Computed values

InPd2Hf2 (P4/mbm) by LAK (remark: not checked against measurements; the lattice has imaginary phonons at 295 K in one or more functionals) → resistivity–mean free path product for transport along a, constant-λ approximation 33.9 ×10⁻¹⁶ Ω m², ρ₀λ product along c (constant mean free path approximation) 8.00 ×10⁻¹⁶ Ω m², ρλ averaged over directions at constant λ 16.3 ×10⁻¹⁶ Ω m²
hcp Ca (P6_3/mmc) by LAK (remark: not checked against measurements) → resistivity–mean free path product for transport along a, constant-λ approximation 16.7 ×10⁻¹⁶ Ω m², ρ₀λ product along c (constant mean free path approximation) 14.1 ×10⁻¹⁶ Ω m², ρλ averaged over directions at constant λ 15.7 ×10⁻¹⁶ Ω m²
Be2CaGe2 (P4/nmm), r2SCAN structure by LAK → resistivity–mean free path product for transport along a, constant-λ approximation 15.3 ×10⁻¹⁶ Ω m², ρ₀λ product along c (constant mean free path approximation) 112 ×10⁻¹⁶ Ω m², resistivity-mean free path product ρλ in the constant-λ approximation (from the orientationally averaged conductivity) 21.5 ×10⁻¹⁶ Ω m²
Pb2Ag5O6 (P-31m), r2SCAN structure by DFT (PBEsol) → resistivity–mean free path product for transport along a, constant-λ approximation 41.8 ×10⁻¹⁶ Ω m², ρ₀λ product along c (constant mean free path approximation) 81.7 ×10⁻¹⁶ Ω m², resistivity-mean free path product ρλ in the constant-λ approximation (from the orientationally averaged conductivity) 49.9 ×10⁻¹⁶ Ω m²
Cd3Lu (Cmcm), r2SCAN structure, axes c < a < b by r2SCAN meta-GGA → resistivity–mean free path product for transport along a, constant-λ approximation 22.1 ×10⁻¹⁶ Ω m², b-axis ρ₀λ figure of merit in the constant-mean-free-path approximation 16.8 ×10⁻¹⁶ Ω m², ρ₀λ product along c (constant mean free path approximation) 11.3 ×10⁻¹⁶ Ω m², resistivity-mean free path product ρλ in the constant-λ approximation (from the orientationally averaged conductivity) 15.5 ×10⁻¹⁶ Ω m²
Ta (Im-3m) by r2SCAN (VASP) (remark: not checked against measurements) → ρ₀λ product (constant mean free path approximation) 4.33 ×10⁻¹⁶ Ω m²
Nb2B3 (Cmcm) by DFT (PBEsol) (remark: not checked against measurements) → resistivity–mean free path product for transport along a, constant-λ approximation 10.9 ×10⁻¹⁶ Ω m², b-axis ρ₀λ figure of merit in the constant-mean-free-path approximation 13.9 ×10⁻¹⁶ Ω m², ρ₀λ product along c (constant mean free path approximation) 8.39 ×10⁻¹⁶ Ω m², ρλ averaged over directions at constant λ 10.6 ×10⁻¹⁶ Ω m²
Ga3Pd7 (C2/m), r2SCAN structure, axes b < c < a by r2SCAN+SOC → resistivity-mean free path product ρλ in the constant-λ approximation (from the orientationally averaged conductivity) 19.3 ×10⁻¹⁶ Ω m²
antiperovskite SnSc3C, r2SCAN structure by r2SCAN+SOC → ρ₀λ product (constant mean free path approximation) 19.8 ×10⁻¹⁶ Ω m²
AlAu2 (Pnma), r2SCAN structure, axes b < a < c by r2SCAN meta-GGA → resistivity–mean free path product for transport along a, constant-λ approximation 14.4 ×10⁻¹⁶ Ω m², b-axis ρ₀λ figure of merit in the constant-mean-free-path approximation 11.8 ×10⁻¹⁶ Ω m², ρ₀λ product along c (constant mean free path approximation) 21.7 ×10⁻¹⁶ Ω m², resistivity-mean free path product ρλ in the constant-λ approximation (from the orientationally averaged conductivity) 15.0 ×10⁻¹⁶ Ω m²
V2GeC (P63/mmc), r2SCAN structure by r2SCAN+SOC → resistivity–mean free path product for transport along a, constant-λ approximation 11.6 ×10⁻¹⁶ Ω m², ρ₀λ product along c (constant mean free path approximation) 11.4 ×10⁻¹⁶ Ω m², resistivity-mean free path product ρλ in the constant-λ approximation (from the orientationally averaged conductivity) 11.5 ×10⁻¹⁶ Ω m²
Mo2N (I4_1/amd) by HSE06 hybrid DFT (remark: not checked against measurements; the lattice has imaginary phonons at 295 K in one or more functionals) → resistivity–mean free path product for transport along a, constant-λ approximation 8.23 ×10⁻¹⁶ Ω m², ρ₀λ product along c (constant mean free path approximation) 8.98 ×10⁻¹⁶ Ω m², ρλ averaged over directions at constant λ 8.46 ×10⁻¹⁶ Ω m²
SnRhY (P-62m), r2SCAN structure by r2SCAN meta-GGA → resistivity–mean free path product for transport along a, constant-λ approximation 28.0 ×10⁻¹⁶ Ω m², ρ₀λ product along c (constant mean free path approximation) 13.1 ×10⁻¹⁶ Ω m², resistivity-mean free path product ρλ in the constant-λ approximation (from the orientationally averaged conductivity) 20.3 ×10⁻¹⁶ Ω m²
Al2NiSc (Cmcm) by DFT (PBEsol) (remark: not checked against measurements) → resistivity–mean free path product for transport along a, constant-λ approximation 11.5 ×10⁻¹⁶ Ω m², b-axis ρ₀λ figure of merit in the constant-mean-free-path approximation 16.1 ×10⁻¹⁶ Ω m², ρ₀λ product along c (constant mean free path approximation) 23.9 ×10⁻¹⁶ Ω m², ρλ averaged over directions at constant λ 15.7 ×10⁻¹⁶ Ω m²
Au2CaGe2 (I4/mmm), r2SCAN structure by HSE06 hybrid DFT → resistivity–mean free path product for transport along a, constant-λ approximation 17.3 ×10⁻¹⁶ Ω m², ρ₀λ product along c (constant mean free path approximation) 10.8 ×10⁻¹⁶ Ω m², resistivity-mean free path product ρλ in the constant-λ approximation (from the orientationally averaged conductivity) 14.4 ×10⁻¹⁶ Ω m²
CuLuSi (P6_3/mmc), r2SCAN structure by HSE06 hybrid DFT → resistivity–mean free path product for transport along a, constant-λ approximation 23.6 ×10⁻¹⁶ Ω m², ρ₀λ product along c (constant mean free path approximation) 62.5 ×10⁻¹⁶ Ω m², resistivity-mean free path product ρλ in the constant-λ approximation (from the orientationally averaged conductivity) 29.8 ×10⁻¹⁶ Ω m²